Calculated properties

| Formula | Symmetry | Case | Method | Remark | Electron effective mass [mₑ] |
|---|---|---|---|---|---|
| BiCs2SbTe4 | Pm | 2 + 2 superlattice | HSE06 hybrid DFT | - | 0.16 |
| Ge2SeTe | Pm | - | mTASK | doubtful | 0.22 |
| Zn4TeSSe2 | P222_1 | 2 + 2 superlattice | MS0 | - | 0.13 |
| BaSrGaNbO6 | R-3m | 2 + 2 superlattice | N12 | doubtful | 1.45 |
| CdMnCs2Br6 | P-3m1 | 1 + 1 superlattice | r2SCAN+rVV10 | - | 0.66 |
| cubic CaGeO3 perovskite | Pm-3m | - | HSE06 hybrid DFT | - | 0.24 |
| Cu2NaKTeSe | P3m1 | 1 + 1 superlattice | HSE06 hybrid DFT | - | 0.16 |
| Ba2KRbP2 | P-4m2 | 1 + 1 superlattice | TASK | doubtful | 1.24 |
| InBr | Fm-3m | - | TASK | - | 0.31 |
| TiZrK2O6 | P2/m | 2 + 2 superlattice | HSE06 hybrid DFT | - | 1.64 |
| Zn2NaCsAsP | Pm | 2 + 2 superlattice | r2SCAN meta-GGA | - | 0.14 |
| CaSeO4 | I4_1/a | - | DFT (PBEsol) | - | 0.54 |
| Li2RbTlSe2 | P4mm | - | r2SCAN-L | - | 0.59 |
| SnMg2GeO6 | C2/m | 1 + 1 superlattice | r2SCAN meta-GGA | - | 0.29 |
| Ga2In2P2AsSb | C2 | 1 + 1 superlattice | rSCAN | - | 0.05 |
| Ti2SrBaO6 | Pmm2 | 2 + 2 superlattice | DFT (PBEsol) | - | 0.62 |